r2SCAN on r2SCAN+rVV10 geometries run on a free-standing (010) film of 6 cation layers cut from polar orthorhombic (Pmn21) HfO2, indexed on a 3.4 × 5.1 × 3.8 Å cell, bare (remark: not checked against measurements) finished: surface energy σ (mean of both faces) = 1.04 J/m², total energy relative to the bulk m-phase (P21/c) = 404.3 meV per cation, relative energy of the parent bulk polymorph, referenced to bulk monoclinic P21/c = 125.0 meV per cation, absolute difference in E_vac between the top and bottom surfaces = 0.00 eV